First-principles data

## dried a-SiO2 slab with a free OH coverage of 1.4 nm⁻² and strained Si exposed at the surface, O atom (bonded to H and C, and to Si of the surface) of intact adsorbed BuOH, coverage 0.69 per nm²
r2SCAN+rVV10 results
remark: one small patch, and a learned potential made the glass; the surface is metastable, as it has a lower form
bond length O-H: 0.97 Å
bond length O-C: 1.49 Å
bond length O-Si (to the surface): 1.82 Å
height above the adsorbate-free surface's top heavy atom: 0.1 Å

## bare Cu(111), C atom (in C6H16NSi; bonded to H, N and 2 C; one of 2 alike) of reacted SiH3(NiPr2) (split into C6H16NSi (on Cu) and H (on Cu)), coverage 1.14 per nm²
r2SCAN ΔSCF on r2SCAN+rVV10 geometries results
remark: not checked against measurements; other products may be lower; the hole is probably overscreened in this small cell; a charge-transfer final state, so the main line may lie higher
core-level C 1s binding-energy shift (relative to C bonded to H, N and 2 C in gaseous SiH3(NiPr2), after adding the adsorbate-free surface's work function): -0.42 eV
final-state (screening) part of the C 1s shift (relative to C bonded to H, N and 2 C in gaseous SiH3(NiPr2), after adding the adsorbate-free surface's work function): -1.48 eV

## hexagonal Hf-Pt-Ga compound HfPtGa (P-62c, #190), r2SCAN structure
r2SCAN + spin-orbit coupling + Boltzmann transport with a constant mean free path results
remark: the same calculation in r2SCAN missed its lab check; a component's sign depends on the scattering that is assumed; so anisotropic that a polycrystal's value can lie far from the mean
ordinary weak-field Hall coefficient at 295 K (negative if electron-like) (field along a): -1.70 ×10⁻¹⁰ m³/C
ordinary weak-field Hall coefficient at 295 K (negative if electron-like) (field along c): 1.35 ×10⁻¹⁰ m³/C
ordinary weak-field Hall coefficient at 295 K (negative if electron-like) (averaged over directions): -0.681 ×10⁻¹⁰ m³/C

## bixbyite In2O3 (Ia-3), Al on In's site, on the In site with 6 O neighbours at a mean 2.18 Å, net spin 1 μB at charge +1 and 0 μB at charge 0, in a metastable form at charge +1
HSE results
remark: the host also self-traps holes; such energies were too low in their lab check
vertical photoionization energy (hole release from charge +1): 1.49 eV

## hydroxylated m-HfO2(-111) with terminal and bridging OH coverages of 2.3 and 2.3 nm⁻², surface O atom (bonded to H and Hf, and to Hf of the adsorbate; 0.1 Å above the adsorbate-free surface's top heavy atom) beside intact adsorbed HfF4, coverage 0.76 per nm²
PBEsol ΔSCF on r2SCAN+rVV10 geometries results
remark: its lab check passed, but had no case like this
core-level O 1s binding energy (from the vacuum level of the adsorbate-free surface, calibrated to one measured line): 537.00 eV
core-level O 1s binding-energy shift (relative to the substrate's own line): 1.65 eV

## Ti(cyclo[CCHCHCHCH])(N(CH3)2)3 adsorbed on Al-terminated γ-TiAl(110)
rev-vdW-DF2 results
shortest bond from adsorbate Ti to surface Al: 2.88 Å
shortest bond from adsorbate N to surface Al: 2.00 Å
shortest bond from adsorbate C to surface Al: 2.13 Å
longest Ti-N bond length within the adsorbate: 2.19 Å
longest C-N bond length within the adsorbate: 1.48 Å
Ti-C bond length within the adsorbate: 2.10 Å

## a-InGaZnO4 cooled at a rate of 270 × 10¹² K/s, O atom (bonded to 2 In and 1 Ga; 2.83 Å from the defect) at interstitial H (charge -1; as H on metal; nearest metals Zn at 1.7 Å, In at 1.8 Å, Zn at 2.9 Å, Ga at 3.2 Å and In at 3.4 Å)
r²SCAN results
remark: not checked against measurements; a learned potential made the glass; usually not the lowest form at this charge; includes a lasting rearrangement of the glass; without the cell's charged background, about 0.2 eV higher per unit of positive charge; with the core hole its sign may differ
initial-state O 1s binding-energy shift (relative to its element's mean in the defect-free film): -0.15 eV
initial-state O 1s binding-energy shift (relative to the same atom without the defect): -0.36 eV

## cyclo[C(CHC)CHCCHCHCH]* + * → cyclo[C(CHC)CCCHCHCH]* + H* over Ru(10-11)
r2SCAN+rVV10//rev-vdW-DF2 results
remark: not checked against measurements
reaction energy (each species adsorbed separately): -0.26 eV

## the gas-phase reaction ZrCp2(OiPr)2 → ZrCp2(OiPr) + OiPr
a collision-limit estimate on PBE0-D3(BJ) results
remark: not checked against measurements
log10 of an upper bound on the high-pressure rate constant in s⁻¹ (200 °C): -21.4
log10 of an upper bound on the high-pressure rate constant in s⁻¹ (300 °C): -14.0
log10 of an upper bound on the high-pressure rate constant in s⁻¹ (400 °C): -8.8

## diamond cubic Si (Fd-3m), Ga on Si's site next to interstitial Na, in its lowest form at each charge
HSE results
relaxation volume (charge 0): 17.2 Å³
slope of the formation energy with tensile biaxial strain in the (001) plane (charge 0): -132 meV/%
slope of the formation energy with tensile strain under uniaxial stress along [110] (charge 0, minimum over orientations): -64 meV/%
slope of the formation energy with tensile strain under uniaxial stress along [110] (charge 0, maximum over orientations): -60 meV/%

## Ir_2 cluster on the clean NiAl(110) surface, lowest heaped or upright form
r2SCAN+rVV10 results
shortest Ir-Ir distance within the cluster: 2.28 Å
shortest distance to a surface Ni atom: 2.34 Å
net Bader charge on the cluster: -1.44 e
net Hirshfeld spin moment on the cluster: 1.8 μB
adhesion energy against the free cluster frozen in this shape (positive if bound): 5.18 eV

## Al2Y (Fd-3m), jump of one host Y atom into a neighboring Y vacancy, 3.4 Å jump with fractional vector -0.25, 0.25, 0.25
r²SCAN results
remark: not checked against measurements
energy barrier: 0.67 eV

## [Sn(OH)5(H2O)]⁻ = [Sn(OH)6]²⁻ + H⁺ (aqueous)
LC-ωPBE-D3(BJ)/SMD//B3LYP-D4 with no outer waters and a literature proton hydration energy results
remark: the same calculation in ωB97M-V/SMD missed its lab check; the method's mean absolute error on like measurements is 4.1 log units
pKa at 25 °C: 13.0

## amorphous In-Zn mixed oxide with a molar In-to-Zn ratio of 1:3, O atom (bonded to 1 In and 3 Zn; 2.82 Å from the defect) at interstitial H (charge +1; as a hydroxyl; nearest metals Zn at 2.3 Å, Zn at 2.3 Å, Zn at 2.5 Å, Zn at 2.5 Å and In at 2.6 Å)
LAK on r2SCAN geometries results
remark: such values missed their lab check; a learned potential made the glass
quadrupole coupling C_Q of ¹⁷O: -1.17 MHz

## bare Mo(110), reaction MoCl5 → MoCl4* + Cl* at a full inhibitor layer of CF3COOH (bound by CF3COOH → C2OF3* + O* + ½ H2; 3.9 per nm²), 1.54 nm² cell
optB88-vdW//r2SCAN+rVV10 results
remark: not checked against measurements; a product has no bond to the surface, and might desorb; the inhibitors move aside, over an unknown barrier
reaction energy (from the separated reactants to the adsorbed products): -1.56 eV

## nickel–molybdenum neutral-atom pair in isolation, lowest electronic state found, head-on collision, by centre-of-mass energy
scalar-relativistic PBE0 results
remark: not checked against measurements
distance of closest approach (at 1 eV): 1.785 Å
distance of closest approach (at 3 eV): 1.654 Å
distance of closest approach (at 10 eV): 1.458 Å
distance of closest approach (at 30 eV): 1.252 Å
distance of closest approach (at 100 eV): 1.014 Å
distance of closest approach (at 300 eV): 0.803 Å

## C2H6 on β-Si3N4(0001) (6.0 F/nm², 6.0 NH/nm²), coverage 0.67 per nm², intact
r2SCAN+rVV10 results
deformation energy of the surface: 0.00 eV
deformation energy of the adsorbate: 0.00 eV
interaction energy of the deformed adsorbate and surface: -0.28 eV
nonlocal dispersion term of the adsorption energy: -0.18 eV

## exit-channel complex of the gas-phase CH3C(O)OH + Si(O)(OSiH3)3 → CH2C(O)OH + Si(OH)(OSiH3)3 reaction, doublet; second reactant: a molecular model of a non-bridging oxygen, which is an Si-O radical; surface modeled: silica
r2SCAN-D4//ωB97X-D3(BJ) results
remark: not checked against measurements
enthalpy at 298 K relative to the separated reactants: -148.2 kJ/mol

## gas-phase dissociative ionization e⁻ + Sn(vinyl)2 → Sn(vinyl) + C2H3⁺ + 2 e⁻
PBE0-D3(BJ)//ωB97X-D3(BJ) results
remark: not checked against measurements
thermochemical threshold energy at 0 K: 11.42 eV

## wurtzite gallium(III) nitride, Re incorporated on the Ga sublattice, net spin 1 μB at charge +1 and 0 μB at charge 0
HSE results
remark: such values missed their lab check
emission width at 0 K (hole capture at charge 0): 0.37 eV

## reaction tmm* → CH2C(CH)CH2* + H* on Al-terminated θ-CuAl2(001), tmm: trimethylenemethane
optB88-vdW//rev-vdW-DF2 results
remark: not checked against measurements; the surface itself rearranges
reaction energy (each species adsorbed separately): 0.67 eV

## the gas-phase dissociative ionization e⁻ + MoCl3(OEt) → MoCl2(OEt)⁺ + Cl + 2 e⁻
r2SCAN-D4//ωB97X-D3(BJ) results
remark: not checked against measurements
thermochemical threshold energy at 0 K: 11.29 eV

## gaseous ZrCp(OH)⁺, doublet, cation of: (cyclopentadienyl)(hydroxo)zirconium
ωB97X-D3(BJ) results
Hirshfeld charge on the Zr atom: 0.96 e
Hirshfeld charge on the cyclopentadienyl ligand: 0.20 e
Hirshfeld charge on the hydroxo ligand: -0.16 e
Hirshfeld spin population on the Zr atom: 0.88
Hirshfeld spin population on the cyclopentadienyl ligand: 0.12
Hirshfeld spin population on the hydroxo ligand: 0.01

## the reaction Pt(CH2)(CH3)(cod)* → Pt(CH3)(cod)* + CH2* on Si-terminated PtSi(011) (axes b < a < c), cod: 1,5-cyclooctadiene
harmonic transition-state theory on r2SCAN+rVV10//rev-vdW-DF2 results
remark: the same calculation in rev-vdW-DF2 missed its lab check on barriers
log10 of the forward rate constant in s⁻¹ (200 °C): 1.6
log10 of the forward rate constant in s⁻¹ (300 °C): 3.6
log10 of the forward rate constant in s⁻¹ (400 °C): 5.1
log10 of the backward rate constant in s⁻¹ (300 °C, per site at unit coverages): 6.2